crystal & symmetry & system & functional & remark & result \\
\hline
α-cristobalite SiO2(101) with 2.4 OSiMe3 and 2.4 OH per nm² & - & etch step (*O)Si(CH3)3 + HCl(g) → (*O)SiCl(CH3)2 + CH4(g) (HCl replacing CH3), 1.63 nm² cell & transition-state theory on HSE06-D3(BJ)//r2SCAN+rVV10 & r2SCAN+rVV10 missed its lab check on barriers & log10 r (r in s⁻¹ per free site) from the gas phase at 1 Torr, 25 °C -21.5; log10 r (r in s⁻¹ per free site) from the gas phase at 1 Torr, 250 °C -11.3; log10 r (r in s⁻¹ per free site) from the gas phase at 1 Torr, 600 °C -5.8; log10 of the surface reaction rate constant in s⁻¹ at 25 °C, from the adsorbed state -19.1; log10 of the surface reaction rate constant in s⁻¹ at 250 °C, from the adsorbed state -5.7; log10 of the surface reaction rate constant in s⁻¹ at 600 °C, from the adsorbed state 1.3 \\
a Si dangling bond (backed by three Si) near the interface of Si2N2O on Si(001) & - & 1.0 Å into the Si from interface 2, total charge 0, reaction: Si-H + H′2 → Si-H′ + HH′ & r2SCAN+rVV10 & one path at one site in one model; the same calculation in HSE06 missed its lab check & E$_a$ (forward) 1.85 eV; E$_{TS}$ − E$_{FS}$ 1.85 eV; reaction energy 0.00 eV \\
amorphous carbon-doped silicon oxide (SiCOH) with a methyl/Si molar ratio of two thirds (represented by Si$_{27}$C$_{18}$O$_{45}$H$_{54}$) & - & one NO molecule, at one supercell's bottleneck, with a closest N–H contact of 2.51 Å and its centre 1.68 Å from the nearest atom of the empty host & transition-state theory on r2SCAN+rVV10 & not checked against measurements; the glass is a bond-switching model; the search can miss sites where the gas takes an electron or reacts; one of the path's saddles is unconfirmed, so the barrier may be too low; the top is approximate, as no saddle converged; uncertain by an order of magnitude or more; a real film may be far more permeable & log₁₀[P/(mol m⁻¹ s⁻¹ Pa⁻¹)] (that cell, dilute gas, 25 °C) -14.2; log₁₀[P/(mol m⁻¹ s⁻¹ Pa⁻¹)] (that cell, dilute gas, 200 °C) -14.1; log₁₀[P/(mol m⁻¹ s⁻¹ Pa⁻¹)] (that cell, dilute gas, 400 °C) -14.0 \\
gas-phase fragmentation [CHFBr$_2$]⁻ (weakly associated fragments) → [CHBr$_2$]⁻ + F & - & - & ωB97M-V//ωB97X-D3(BJ) & not checked against measurements & reaction energy for dissociation at 0 K 3.96 eV \\
ferroelectric LN & - & Na interstitial, μ$_i$ = μ$_i$(pure element) for every species & r2SCAN with HSE06 band edges & a lower state may be missing; the guest may have taken a host atom's site; not checked against measurements & ΔH$_f$ (E$_F$ = E$_{VBM}$ + E$_g$/2) -1.71 eV; favoured charge state with the Fermi energy at the middle of the band gap 1 e \\
bare cubic TaN(100), distorted & - & B atom (in B2H6; bonded to 4 H, and to Ta of the surface) of reacted B2H6 (rearranged), coverage 0.65 per nm² & r2SCAN ΔSCF on r2SCAN+rVV10 geometries & its lab check passed, but had no case like this; the thin slab distorts; the surface is metastable, as it has a lower form; the slab is probably too thin, so it may be 0.4 eV off; other products may be lower & binding energy E$_b$ of the boron 1s level with respect to the Fermi energy after calibration to one experimental line 189.62 eV \\
gaseous SiFBr2⁻ & - & singlet, anion of: dibromofluorosilyl radical & ωB97X-D3(BJ) & - & Si-F internuclear distance 1.650 angstrom; Si–Br distance (center to ligand) 2.393 angstrom; θ_Br-Si-Br 97 degrees; Br-Si-F bond angle 96 degrees \\
amorphous InGaZnO_x (In/Ga/Zn molar ratio 5/1/6) & - & O atom (neighbours Zn at 1.94 Å (which has 4 O), Zn at 2.07 Å (5 O), Zn at 2.15 Å (5 O), In at 2.19 Å (5 O); 2.54 Å from the defect) at interstitial H (charge 0; as H on metal; nearest metals Zn at 1.8 Å, Zn at 1.8 Å, Zn at 1.8 Å, In at 2.9 Å and Zn at 3.3 Å) & r²SCAN & a learned potential made the glass; the structure isn't a minimum in HSE06; this form is never the stable one in HSE06 & integrated s spin density within the atom's PAW sphere 0.004 electrons; α minus β p-electron population in the atom's PAW sphere 0.114 electrons \\
a vacancy of O at the 180° domain wall on (110) in polar orthorhombic (Pca21) HfO2 & - & with the tetragonal pattern reversed and the polar layers in register, charge 0, defect at (0.25, 0.75, 0.25) of the non-polar parent's cell, 3-fold O site, one defect per 73 Å² of wall & r2SCAN on r2SCAN+rVV10 geometries & not checked against measurements & E$_{bind}$ (defect–wall, positive when attractive) 0.318 eV; absolute value of the defect energy difference between the two domains 0.003 eV \\
gas-phase ion-pair formation e⁻ + SeH(OiPr) → SeH⁻ + OiPr⁺ (rearranged) + e⁻ & - & - & B2GP-PLYP-D3(BJ)//ωB97X-D3(BJ) & not checked against measurements & thermodynamic threshold (T = 0 K) 5.74 eV \\
gas-phase reaction SnCl3(NMe2) → SnHCl3 + MeN=CH2 & - & - & transition-state theory on ωB97M-V//PBE0-D3(BJ) & not checked against measurements & log10 k$_{uni}$ (s⁻¹) in the high-pressure limit at 200 °C -14.2; log10 k$_{uni}$ (s⁻¹) in the high-pressure limit at 300 °C -9.4; log10 k$_{uni}$ (s⁻¹) in the high-pressure limit at 400 °C -6.0 \\
LuGa3 & Pm-3m & r2SCAN structure & HSE06 + Boltzmann transport with a constant mean free path & not checked against measurements & orbital magnetoresistance with the field perpendicular to the current (three-axis average, field × mean free path = 100 T nm) 1.5 %; orbital magnetoresistance with the field perpendicular to the current (three-axis average, field × mean free path = 1000 T nm) 37 %; relative resistivity change from orbital motion in a longitudinal magnetic field, averaged over three axes at Bℓ = 100 T nm 1.1 %; relative resistivity change from orbital motion in a longitudinal magnetic field, averaged over three axes at Bℓ = 1000 T nm 23 % \\